Simulation summary

At the ωB97M-V/SMD//B3LYP-D4 level, the second intermediate in the aqueous cleavage of the Ga-Sb bond of GaCl2(H2O)-SbH2 (a cluster model of GaSb) by HCl (3 further explicit waters, etchant at 1 mol/L, its parts already together, a path on which the metal first binds the new group; at this point: with the bond whole and a new group other than water on the metal) shows a Wiberg bond index of the Ga–Sb bond to the leaving group of 0.79, an IAO net charge q(Ga) of the central atom of 0.62 e and a leaving Sb atom charge (IAO) of 0.75 e.
According to ωB97M-V//r2SCAN+rVV10, the reaction W(CO)6 → W(CO)5* + CO (neutral ligand's displacement) on silanol-terminated SiO2(101) in the α-cristobalite structure, α_OH = 4.9 OH/nm² (single silanols only) (1.63 nm² cell) (remark: not checked against measurements) has an E_ads before reaction (negative = bound) of -0.58 eV, a reaction energy from separated reactants to separated products of 0.48 eV, an energy of reaction from isolated reactants to adsorbed products, before any product desorbs of 0.17 eV and an E_des (product) of 0.31 eV.
At the r²SCAN level, an O atom (of a hydroxyl; neighbours Zn at 1.90 Å (which has 4 O), In at 2.10 Å (6 O); H at 1.011 Å; 1.01 Å from the defect) at interstitial H (charge -1; as a hydroxyl; nearest metals Zn at 2.3 Å, Zn at 2.4 Å, In at 2.5 Å, In at 2.7 Å and In at 3.3 Å) in amorphous In-Ga-Zn oxide (In:Ga:Zn = 2:1:2) (remark: not checked against measurements; a learned potential made the glass; metals trap two of the electrons, and in HSE06 such forms are almost never as stable as charge +1; includes a lasting rearrangement of the glass; without the cell's charged background, about 0.2 eV higher per unit of positive charge; with the core hole its sign may differ) shows an O 1s binding energy shift in the initial-state approximation, relative to the O mean in the pristine film of -0.15 eV and an initial-state oxygen 1s core-electron binding energy minus that of the same atom without the defect of 0.24 eV.
According to r2SCAN + T-matrix and Boltzmann transport, the As_{O} defect in β-gallium oxide (threefold (two tetrahedral Ga neighbors) O site, charge -1, As relaxed off the site, no free-carrier scattering, 1e20 defects/cm³, averaged over directions) (remark: this method missed its lab check on dopants that give free carriers; the defect's scattering is probably a little low; probably a little high, from the phonon mesh) has a decrease in the lattice contribution to the thermal conductivity at 300 K of 27 % and an increase in thermal resistivity at 300 K of 19 m K/kW.
At the r2SCAN+rVV10 level, one CO2 molecule in hydrogenated amorphous silicon, with 10% H (modelled as H12Si108) (at one cell's lowest site, centred 2.36 Å from the nearest atom of the undisturbed glass, closest contact O to H 2.32 Å, at rest) (remark: a learned potential made the glass; for the intact gas, which may also react with the glass) shows a highest harmonic frequency of the guest (host atoms fixed) of 2400 1/cm, a 2nd highest guest harmonic frequency in the frozen-host approximation of 1350 1/cm, a 3rd highest harmonic frequency of the guest (host atoms fixed) of 610 1/cm, a rigid-host harmonic frequency ω of guest mode 4 (in descending order of frequency) of 600 1/cm, a rigid-host harmonic frequency ω of guest mode 5 (in descending order of frequency) of 150 1/cm and a rigid-host harmonic frequency ω of guest mode 6 (in descending order of frequency) of 110 1/cm.
According to RPBE on r2SCAN+rVV10 geometries, a zero-bias junction of w-AlN(0001) with Co-terminated CoAl(001) on both sides (8 cation planes thick, CsCl-type CoAl strained to fit the film, abrupt single-domain model) (remark: not checked against measurements) has a normal component of the electric field within the film (negative if directed against the polarisation) of -3.0 MV/cm.
According to LAK on r2SCAN geometries, an In atom (bonded to 6 O; 3.32 Å from the defect) at interstitial H (charge +1; as a hydroxyl; nearest metals Ga at 2.4 Å, In at 2.5 Å, Ga at 2.5 Å, In at 2.6 Å and In at 3.3 Å) in amorphous ternary oxide containing indium and gallium in a mole ratio of 3 to 1 (remark: such values missed their lab check, which had only other elements; a learned potential made the glass; the sign means little, as η is near 1) has a ¹¹⁵In NMR quadrupolar coupling parameter C_Q of 139 MHz.
According to RPBE//r2SCAN+rVV10, the reaction Ru(EtCp)(dmpd) → Ru(dmpd)* + EtCp* (Ru(EtCp)(dmpd) = (2,4-dimethylpentadienyl)(ethylcyclopentadienyl)ruthenium) on bare W(110) (1.13 nm² cell) (remark: r2SCAN+rVV10 missed its lab check on barriers; a higher saddle may lie on the way; crowded by its periodic images; the adsorbed molecule has a nearly broken bond; the saddle may be that of another motion) has an E_TS − E_IS, with the adsorbed state as initial state (IS) of 1.19 eV.